First-principles data

dissociation of adsorbed MoO2I into adsorbed MoOI and O on Mo(111) | harmonic transition-state theory on RPBE//rev-vdW-DF2 | log10 of the reverse reaction rate per site in s⁻¹ at unit coverages and 300 °C: 9.4
monoclinic ZrO2 (P21/c), Ga on Zr's site next to N on O's site, charge +1, spin 1/2, on the O site with 3 Zr at a mean 2.09 Å, about C1 symmetry, nucleus: Ga with 4 O at 1.85 to 2.17 Å and 1 N at 1.93 Å, part of the defect, 1.93 Å from the atom with the most spin | PBEsol on HSE06 geometries (remark: this charge is never the stable one; the isotropic part lacks core polarization) | ⁶⁹Ga isotropic hyperfine coupling: -107 MHz | Ga-69 dipolar hyperfine constant A_dip (A∥ = A_iso + 2A_dip): 2.10 MHz
VSi2 (P6222), bound S–vacancy pair, with the vacancy on the V site,, 6 Si and 1 V around the sulfur atom | DFT-r2SCAN | q_Bader(S): -1.50 e | Bader atomic volume of sulfur: 16.5 Å3
fluorine incorporated in place of oxygen in an amorphous In-Zn-O network (In-to-Zn ratio of 1 to 2), at an O site originally bonded to Zn at 1.95 Å, In at 2.15 Å, In at 2.23 Å, Zn at 2.46 Å, In at 2.48 Å | HISS (remark: a learned potential made the glass; not checked against measurements; one site in one model; one of its charges may have a lower form) | transition level ε(+/-) measured down from the CBM: -1.51 eV
Ru(EtCp) adsorbed on Ru(10-15) precovered with 11.8 O per nm², surface cell area 1.35 nm² | rev-vdW-DF2 (remark: the search may have missed a lower arrangement of the layer) | minimum Ru-Ru bond length between adsorbate and surface: 2.74 Å | longest carbon-carbon bond length in the adsorbate: 1.53 Å | length of the longest Ru-C bond within the adsorbed species: 2.22 Å
decomposition of surface-bound Mo(C6H6) to Mo* and C6H6* on Si-terminated Mo5Si3 (110) | RPBE//rev-vdW-DF2 (remark: only an estimate, as no saddle converged; the top lies below the separated reactants or products) | activation barrier relative to the adsorbed reactant: 1.66 eV
amorphous In-Ga-Zn oxide (In:Ga:Zn = 3:1:2), Zn atom (bonded to 4 O; 3.99 Å from the defect) at interstitial H (charge -1; as a hydroxyl; nearest metals Zn at 2.4 Å, Zn at 2.5 Å, Ga at 2.9 Å, Ga at 3.2 Å and In at 3.3 Å) | DFT-r2SCAN (remark: such values missed their lab check; a learned potential made the glass; it may ionize in a larger cell; metals trap two of the electrons, and in HSE06 such forms are almost never as stable as charge +1; includes a lasting rearrangement of the glass; the sign means little, as η is near 1) | ⁶⁷Zn C_Q: -18.4 MHz | electric field gradient asymmetry parameter: 0.92
amorphous HfO2 between Ti3AlC(001) electrodes, O atom (bonded to 3 Hf at 1.99 to 2.04 Å; 2.5 Å from the defect's centre; 4.7 Å into the amorphous HfO2 from the electrode's outer plane) at an O vacancy (3.8 Å into the amorphous HfO2 from the electrode's outer plane) in a stack | DFT-r2SCAN (remark: one small model of the interface; the stack's own moments are left out) | O Bader charge (ground state): -1.33 e | number of screening electrons drawn onto the core-hole atom in states within roughly 1 eV of the Fermi energy: 0.00
fluorinated monoclinic HfO2(-111) surface (18.3 F/nm²), surface Hf atom (bonded to 4 F and 4 O; 2.2 Å below the adsorbate-free surface's top heavy atom) beside intact adsorbed H2O, at a coverage of 0.76/nm² | HSE06 ΔSCF on r2SCAN+rVV10 geometries (remark: its lab check passed, but had no case like this; the surface is metastable, as it has a lower form; its calibration, in a metal, may not carry over; a bond of the surface opens; less sure for a transition metal in a compound) | Hf 4f7/2 core-level binding energy (CLBE, from the surface's pre-adsorption vacuum level, aligned to one measured peak): 25.05 eV
α-cristobalite SiO2(101), θ(F) = 4.9 nm⁻², ligand transfer F* + B(CH3)3 → CH3* + BF(CH3)2, which hands CH3 to a top Si atom (originally bonded to 3 O and 1 F), 1.63 nm² surface cell | ωB97M-V//r2SCAN+rVV10 (remark: not checked against measurements) | adsorption energy of the unreacted molecule (negative = exothermic): -0.33 eV | reaction energy at infinite separation of both reactants and products: -0.26 eV | reaction energy before product desorption, relative to the separated reactants: -0.62 eV | ΔE_des of the gaseous product: 0.36 eV
Si–N bond cleavage in Si(CH3)3-NHSiH3 (a cluster model of SiCN) by aqueous F⁻ in the presence of NH4⁺, 3 more waters included explicitly, 1 mol dm⁻³ etchant with its components already associated, proceeds associatively | ωB97M-V/SMD//B3LYP-D4 (remark: this method missed its lab check; the change with temperature is unreliable; ωB97M-V's Si-N barriers are far below those from measured etch rates) | largest free energy barrier at 80 °C measured from the reactants or any preceding minimum: 79.4 kJ mol⁻¹ | log10 of the Eyring rate constant per bond (s⁻¹) at 80 °C and 1 M preassociated etchant: 1.1
polar orthorhombic HfO2 (space group 29) with cation-site Be at 3.12% and compensating O vacancies on 1.56% of the O sublattice, polar-phase (001) in-plane lattice, ε_∥ = 0%, this phase in its lowest-energy epitaxial orientation, single quasirandom Hf31BeO63 supercell | r2SCAN+rVV10 | volume per cation: 33.12 Å3 | average in-plane normal stress, (σ_1 + σ_2)/2, tension positive: 0.0 GPa
clean Co(0001), Ga atom (bonded to 3 C, and to 3 Co of the surface) of intact adsorbed GaMe3, at a coverage of 1.19/nm² | r2SCAN ΔSCF on r2SCAN+rVV10 geometries (remark: not checked against measurements; at best metastable, as a reacted form is lower) | work-function-corrected Ga 2p3/2 core-level shift relative to Ga bonded to 3 C in gaseous GaMe3 (adsorbate-free surface Φ added): -2.44 eV | initial-state part of the Ga 2p3/2 shift (relative to Ga bonded to 3 C in gaseous GaMe3, after adding the adsorbate-free surface's work function): 0.55 eV | final-state (screening) part of the Ga 2p3/2 shift (relative to Ga bonded to 3 C in gaseous GaMe3, after adding the adsorbate-free surface's work function): -2.99 eV
Si(OEt)4 adsorbed on bare wurtzite ZnO(10-10), coverage 0.54 per nm², intact | rev-vdW-DF2//r2SCAN+rVV10 (remark: not checked against measurements) | electronic adsorption energy ΔE_ads, exothermic negative: -2.35 eV
wurtzite ZnO doped with 25% Cd on the cation sites, (0001) film, equibiaxial strain 0%, one SQS realization, cell contents Zn36Cd12O48 | r2SCAN+rVV10 (remark: not checked against measurements) | thickness-mode electromechanical coupling coefficient kt²: 10.9 %
ordered In0.5Al0.5P (P-4m2), Al-site K (KAl) | DFT-HSE06 | transition level ε(-/2-) measured from the VBM: 1.09 eV | transition level ε(-/2-) measured down from the CBM: 1.18 eV
amorphous In-Zn-O with In:Zn = 1:3, O atom (bonded to 4 Zn; 3.25 Å from the defect) at an O vacancy (charge 0; the missing O was bonded to 1 In and 3 Zn; nearest metals Zn at 1.8 Å, Zn at 1.9 Å, In at 2.2 Å, Zn at 2.8 Å and Zn at 3.4 Å) | DFT-r2SCAN (remark: such values missed their lab check; a learned potential made the glass) | ¹⁷O quadrupolar coupling constant C_Q: -1.59 MHz | electric field gradient asymmetry parameter: 0.59
Mo3Si (Pm-3n), bound Ar–vacancy pair, with the vacancy on the Mo site,, V_Mo-trapped Ar, 10 Mo/4 Si coordination, V_Mo formation counted, referenced to Ar(g) and pure Mo | r2SCAN+rVV10 on rescaled r2SCAN geometries (remark: not checked against measurements) | solution energy without ZPE correction: 8.98 eV | dissolution energy with r2SCAN zero-point correction: 9.02 eV
diamond cubic Si, substitutional S (SSi), charge +1, spin 1/2, about Td symmetry, nucleus: Si with 3 Si at 2.34 Å and 1 S at 2.44 Å, with the most spin, mean of 4 alike | r2SCAN on HSE06 geometries | N↑ − N↓ in the atom's Voronoi cell: 0.114 electrons
adsorbate-free rutile-type TiO2(110), reaction Ti(tfac)3* + Htfac(g) → Ti(tfac)4* + H* (on O) (tfac = trifluoroacetylacetonate) at a top Ti atom (originally bonded to 5 O), 1.15 nm² surface cell | HSE06-D3(BJ)//r2SCAN+rVV10 (remark: not checked against measurements; a state may be metastable; crowded by its periodic images; sensitive to the slab's thickness) | ligand uptake energy (negative = exothermic): -0.72 eV
one adsorbed antimony atom at a step with a triangular microfacet (B type) on the (111) surface of copper | DFT-PBEsol (remark: not checked against measurements) | E_ad at the lower side of the step edge (isolated-atom reference, negative = stable): -4.350 eV
MnCl2 surface with (10-14) orientation, reaction Mn* + 2 Cl* + 2 CF3COOH(g) → Mn vacancy + Mn(CF3COO)2(g) + 2 HCl(g) at a top Mn atom (originally bonded to 5 Cl), 1.58 nm² surface cell | r2SCAN+rVV10 (remark: this method missed its lab check on which materials etch) | overall reaction energy, normalised to the number of atoms removed: 3.13 eV
1L Ga2SSe2 (α-In2Se3 prototype, bottom→top S-Ga-Se-Ga-Se), switched polar state on its own relaxed lattice, vs. the polar state with its 4-fold metal below | r2SCAN+rVV10 (remark: not checked against measurements) | energy measured from that of the polar configuration: 31.55 meV per 5-atom cell
H atom on the mixed Al/Co-terminated CoAl(110) surface bearing 6.6 CO/nm², surface cell area 0.91 nm² | optB88-vdW//rev-vdW-DF2 (remark: the same calculation in rev-vdW-DF2 missed its lab check on clean surfaces) | reaction energy of formation from gaseous H2: -0.33 eV | shift in adsorption energy vs. the clean surface (positive if weaker): 0.35 eV
borophosphosilicate glass with three B and two P to 14 Si (modelled as Si28B6P4O75), reaction P=O + H2 → P(H)-OH of one molecule with one P=O bond, lowest found in a search over such bonds | PBE0-D3(BJ) on r2SCAN+rVV10 geometries (remark: barely checked against measurements; the glass is a bond-switching model; probably about 0.2 eV too low, to judge by coupled cluster on molecules) | transition-state energy relative to the gas-phase molecule and pristine glass: 1.41 eV
polar orthorhombic (Pca21) ZrO2 with In on 6.25% of the cation sites and compensating vacancies on 1.56% of the O sites, (111) film at +2% biaxial strain, one quasi-random Zr30In2O63 cell, uniform polarization reversal with oxygen crossing the cation planes, through Pbcm | DFT-r2SCAN (remark: the same calculation in r2SCAN+rVV10 missed its lab check; real films switch at far lower fields) | intrinsic coercive field for forward switching, from the steepest slope of the energy path: 15.8 MV/cm | homogeneous-switching coercive field from the path's steepest slope, backward: 16.6 MV/cm
gaseous Ta(CF3)F4, name: tetrafluoro(trifluoromethyl)tantalum | G0W0@ωB97X-D3(BJ)//ωB97X-D3(BJ) (remark: not checked against measurements) | E_B of occupied level 1 (numbered from the HOMO, degenerate levels grouped): 12.2 eV | E_B of occupied level 2 (numbered from the HOMO, degenerate levels grouped): 15.7 eV | E_B of occupied level 3 (numbered from the HOMO, degenerate levels grouped): 16.1 eV | E_B of occupied level 4 (numbered from the HOMO, degenerate levels grouped): 16.5 eV | E_B of occupied level 5 (numbered from the HOMO, degenerate levels grouped): 16.9 eV | E_B of occupied level 6 (numbered from the HOMO, degenerate levels grouped): 17.3 eV
wurtzite GaN, Ga-site Mn adjacent to N-site S (MnGa–SN), charge +1, spin 2, about Cs symmetry, nucleus: N with 4 Ga at 1.96 to 1.98 Å, 2.75 Å from the atom with the most spin | PBEsol on HSE06 geometries | ¹⁴N isotropic hyperfine coupling constant: 4.40 MHz | dipolar hyperfine coupling T of ¹⁴N (A∥ = A_iso + 2T): 0.50 MHz | ¹⁴N quadrupole coupling constant e²qQ/h: 0.22 MHz | N↑ − N↓ in the atom's Voronoi cell: 0.030 electrons
monoclinic (P21/c) ZrO2 with Y on 12.5% of the cation sites and compensating vacancies on 3.12% of the O sites, clamped to the polar phase's (001) plane at 0% biaxial strain, in its own lowest orientation, one quasi-random Zr28Y4O62 cell | DFT-r2SCAN (remark: not checked against measurements) | mean static relative permittivity at constant strain: 19.7 | strain-clamped static relative permittivity normal to the film, longest cell axis out of plane and unique twofold axis in plane: 17.2 | mean optical dielectric constant: 4.69 | smallest principal component of the clamped static dielectric tensor: 17.0 | intermediate principal value of the clamped static dielectric tensor: 20.9 | largest principal static relative permittivity ε^S: 21.4
the gas-phase ion-pair formation e⁻ + Ga(MeCp)Me → Ga(MeCp)⁺ + CH3⁻ + e⁻ | CCSD(T)//ωB97X-D3(BJ) (remark: not checked against measurements) | 0 K thermochemical limit for the reaction: 8.20 eV
TiSi2(01-12) surface (P6222), C40 structure, 15.3 Å slab relaxed in the 1×1 cell, cleaved between atomic planes 0.44 Å apart with 1 Si per cell outermost on one face and 2 Si per cell on the other, face with 2 Si per cell outermost, Ti atom 0.70 Å below the outermost atom | DFT-r2SCAN (remark: r2SCAN probably overstates the clean faces' magnetism) | out-of-plane displacement Δz from the bulk site (positive outward): 0.07 Å | in-plane displacement from the bulk position: 0.19 Å | Bader charge: 1.25 e | d_min(Ti-Si): 2.569 Å
NH2 adsorbed on Rh(111) precovered with 9.9 CO per nm², 1.01 nm² cell | rev-vdW-DF2 (remark: this method missed its lab check on clean surfaces) | formation energy ΔE_f with respect to gaseous NH3 and H2: -0.14 eV | shift in adsorption energy vs. the clean surface (positive if weaker): 0.34 eV